Computed values

With ωB97X-D3(BJ), we obtain for gaseous Nb(N(CH3)2)4(HCOO) a dipole moment of 1.84 D.
With rev-vdW-DF2, we obtain for gaseous GaC12H33OSi3, the monomer of Ga2(C4H11OSi)2(CH2SiMe3)4 (C4H11OSi has SMILES C[Si](C)(C)C[O-], CH2SiMe3 has SMILES C[Si](C)(C)[CH2-]) (from the crystal with space group P-1, 2 formula units per primitive cell) a dipole moment of 1.63 D and a lowest harmonic wavenumber of 26 cm-1.
Calculations on gaseous Ti(C13H21)2H (C13H21 has SMILES Cc1c(C)c(C)[c-](C(C)(C)C)c1C) (from the crystal with space group P-1, 4 formula units per primitive cell, an ordered model of a disordered crystal) with rev-vdW-DF2 yield a dipole moment of 1.73 D and a mean Ti-C bond length of 2.359 Å.
With ωB97X-D3(BJ), we obtain for gaseous Pt(CH3N(CH3)NH)(MeCp)(CH3)2 a dipole moment of 1.61 D.
With ωB97X-D3(BJ), we obtain for gaseous Pt(CH3S)(MeCp)(CH3)2 a dipole moment of 3.30 D.
With ωB97X-D3(BJ), we obtain for gaseous Ti(NH2)2CpCl a dipole moment of 3.63 D.
With ωB97X-D3(BJ), we obtain for gaseous RhH(hfac)Cl(CO)2 (hfac: hexafluoroacetylacetonate) a dipole moment of 4.83 D.
With ωB97X-D3(BJ), we obtain for gaseous SiHClF2 a dipole moment of 1.21 D.
With ωB97X-D3(BJ), we obtain for gaseous MoO2(NH2)2 a dipole moment of 3.90 D.
Calculations on gaseous MoH(CH2CHCHCH2)2Cl with ωB97X-D3(BJ) (remark: a species has a lower, rearranged form) yield a dipole moment of 3.91 D.
With ωB97M-V without VV10//ωB97X-D3(BJ), we obtain for gaseous Pt(CO)3(PMe3) (name: tricarbonyl(trimethylphosphine)platinum) a dipole moment of 4.64 D.
Calculations on gaseous Mo((CH3)3CN)2(NH2NH)Cl with ωB97X-D3(BJ) yield a dipole moment of 4.12 D.
Calculations on gaseous Sn(OOH)Cl3 with ωB97X-D3(BJ) yield a dipole moment of 1.40 D.
With ωB97M-V without VV10//ωB97X-D3(BJ), we obtain for gaseous Zr(OMe)4(NHMe2) (name: (dimethylamine)tetramethoxozirconium) a dipole moment of 1.30 D.
With ωB97X-D3(BJ), we obtain for gaseous Ir(SiH3)(acac)2 (acac: acetylacetonate) a dipole moment of 1.24 D.
Calculations on gaseous Rh(CH2CHCH2)2(CH3C(O)O) with ωB97X-D3(BJ) yield a dipole moment of 1.97 D.